DFT results

* bare amorphous InGaZnO4, Zr atom (bonded to 3 N and 5 C, and to O of the surface) of intact adsorbed ZrCp(NMe2)3, coverage 0.86 per nm²: r²SCAN+rVV10 (remark: one small patch, and a learned potential made the glass; at best metastable, as a reacted form is lower) shortest bond length Zr-N 2.09 Å, longest bond length Zr-N 2.38 Å, shortest bond length Zr-C 2.51 Å, longest bond length Zr-C 2.57 Å, bond length Zr-O (to the surface) 2.12 Å, height above the adsorbate-free surface's top heavy atom 1.3 Å
* amorphous Si3N4 with NH2 and NH surface densities of 4.3 and 4.3 nm⁻², respectively, Zr atom (bonded to 4 N, and to N of the surface) of intact adsorbed Zr(NMe2)4, coverage 0.86 per nm²: r²SCAN+rVV10 (remark: one small patch, and a learned potential made the glass; the surface is metastable, as it has a lower form; partly dissociated, with a bond stretched by over 18%; a bond of the surface opens) shortest bond length Zr-N 2.04 Å, longest bond length Zr-N 2.45 Å, bond length Zr-N (to the surface) 2.39 Å, height above the adsorbate-free surface's top heavy atom 1.5 Å
* (0001) face of low quartz (α-SiO2), terminated by geminal silanols at 9.7 per nm², Zr atom (in C8H25N4Zr; bonded to 4 N, and to O of the surface) of reacted Zr(NMe2)4 (turned into C8H25N4Zr (with H from the slab, on O)), coverage 0.70 per nm²: r²SCAN+rVV10 (remark: other products may be lower) shortest bond length Zr-N 2.02 Å, longest bond length Zr-N 2.41 Å, bond length Zr-O (to the surface) 2.18 Å, height above the adsorbate-free surface's top heavy atom 2.5 Å
* pristine α-Al2O3(0001), Zr atom (bonded to 4 N, and to 3 O of the surface) of intact adsorbed Zr(NEtMe)4, coverage 0.73 per nm²: r²SCAN+rVV10 shortest bond length Zr-N 2.12 Å, longest bond length Zr-N 2.38 Å, shortest bond length Zr-O (to the surface) 2.39 Å, longest bond length Zr-O (to the surface) 2.42 Å, height above the adsorbate-free surface's top heavy atom 1.9 Å
* bare Si(100) in the p(2×2) buckled-dimer reconstruction, Zr atom (bonded to 3 N and 5 C, and to Si of the surface) of intact adsorbed ZrCp(NMe2)3, coverage 0.85 per nm²: r²SCAN+rVV10 (remark: partly dissociated, with a bond stretched by over 18%) shortest bond length Zr-N 2.10 Å, longest bond length Zr-N 2.47 Å, shortest bond length Zr-C 2.56 Å, longest bond length Zr-C 2.60 Å, bond length Zr-Si (to the surface) 3.10 Å, height above the adsorbate-free surface's top heavy atom 2.2 Å
* O-covered Mo(110) (0.50 ML, threefold sites, 2×1), Zr atom (in C9H17N2Zr; bonded to 2 N and 5 C, and to 2 O of the surface) of reacted ZrCp(NMe2)3 (split into C9H17N2Zr (on Mo and O) and C2H6N (on Mo)), coverage 0.89 per nm²: r²SCAN+rVV10 (remark: other products may be lower) shortest bond length Zr-N 2.09 Å, longest bond length Zr-N 2.23 Å, shortest bond length Zr-C 2.53 Å, longest bond length Zr-C 2.62 Å, shortest bond length Zr-O (to the surface) 2.18 Å, longest bond length Zr-O (to the surface) 2.22 Å
* hydroxylated m-ZrO2(-111) slab with 4.5 bridge-bonded OH per nm² of surface, Zr atom (in C6H18N3Zr; bonded to 3 N, and to 2 O of the surface) of the adsorbed product of the step O-H* + Zr(NMe2)4 → O-Zr(NMe2)3* + HNMe2, coverage 0.75 per nm²: r²SCAN+rVV10 (remark: the product may have lower forms) shortest bond length Zr-N 2.09 Å, longest bond length Zr-N 2.21 Å, shortest bond length Zr-O (to the surface) 1.91 Å, longest bond length Zr-O (to the surface) 2.20 Å, height above the adsorbate-free surface's top heavy atom 1.2 Å